Calculated properties

Within r2SCAN+rVV10, orthorhombic RhMg4Y [Pmma] is found to have a calculated Eg of 0.00 eV. trigonal CrVGeC [P-3m1] was studied in PBEsol, where its calculated density equals 6.96 g/cm^3, its ΔE vs. competing phases equals 7 meV/atom and its total DOS at the Fermi energy equals 0.79 per eV per atom. orthorhombic Zn5Au5Nd2 [Pmmm] was studied in r2SCAN, where its E_f equals -0.55 eV atom⁻¹. A (0001) slab of rhombohedral La2N [R-3m] was studied in PBEsol, where its surface energy γ equals 0.53 J/m^2. Within HSE06, rhombohedral TaCa3O6 [R-3] is found to have a volume per atom of 14.4 A^3/atom. Within HSE06, orthorhombic SnAg2SrS4 [I222] is found to have a volume per atom of 24.3 A^3/atom. A (100) slab of orthorhombic CdMg2SeS2 [Cmc21] was studied in r2SCAN, where its surface energy γ equals 0.48 J/m^2. monoclinic AlBi8Y7Ca8Se32 [Cm] was studied in r2SCAN, where its calculated density equals 5.33 g/cm^3, its ΔE vs. competing phases equals 43 meV/atom and its E_coh equals 4.16 eV atom⁻¹. Within r2SCAN, orthorhombic Mg5Y2Ca [Cmmm] is found to have an average vacancy-set energy of 1.29 eV. Within r2SCAN, Ti7Sn4 [Pm] is found to have a B0 of 102 GPa. Aurivillius-phase SBT [Cmc21] was studied in QSGW with the vertex, where its quasiparticle band gap from QSGW including vertex corrections equals 4.85 eV and its Eg^dir (QSGW + vertex) equals 4.87 eV. Experimentally, it has a band gap of 3.94 eV (photoconductivity). triclinic Fe2(C2H10N2)(SO4)2F2·2H2O [P-1] was studied in r2SCAN+rVV10, where its net spin moment equals 0.00 μB per atom. Within r2SCAN, a (10-2) slab of monoclinic Al4Ta11 [P2/m] is found to have a surface energy γ of 2.57 J/m^2. orthorhombic Cr3B4 [Immm] was studied in r2SCAN, where its calculated density equals 5.77 g/cm^3, its ΔE vs. competing phases equals 11 meV/atom, its E_coh equals 5.41 eV atom⁻¹ and its total DOS at the Fermi energy equals 0.44 per eV per atom. In experiments on Cr3B4 (Immm), the density is 5.76 g/cm³ (theoretical density). Within HSE06, tetragonal TiPtO4 [I41md] is found to have a calculated Eg of 2.33 eV. Within r2SCAN, a (001) slab of orthorhombic AlPt2 [Pmma] is found to have a workfunction of 4.69 eV. Within HSE06, BaHgO2 [R-3m] is found to have a calculated Eg of 3.99 eV. Within r2SCAN, from the Fermi surface, hexagonal Al5Ca [P6/mmm] is found to have a mean plasma frequency of 6.59 eV. A (10-12) slab of hcp hafnium was studied in r2SCAN+rVV10, where its workfunction equals 3.74 eV. Measurements on Hf (P63/mmc) find a work function of 3.53 eV (thermionic). tetragonal ordered Mg0.5Cd0.25Zn0.25Se [I-42m] was studied in r2SCAN, where its E_f equals -1.13 eV atom⁻¹. GeAs4Te7 [P-3m1] was studied in vdW-DF3-opt2, where its calculated density equals 6.35 g/cm^3 and its ΔE vs. competing phases equals 0 meV/atom. Ti3AlC2 [P63/mmc] was studied in r2SCAN+rVV10, where its volume per atom equals 12.6 A^3/atom. Within r2SCAN, a (201) slab of monoclinic Ti2Sc2N3 [C2/m] is found to have a workfunction of 3.41 eV. Within r2SCAN, orthorhombic Nb4TaB6 [Cmmm] is found to have a calculated density of 8.66 g/cm^3, a ΔE vs. competing phases of 14 meV/atom, an E_coh of 7.27 eV atom⁻¹ and a total DOS at the Fermi energy of 0.26 per eV per atom.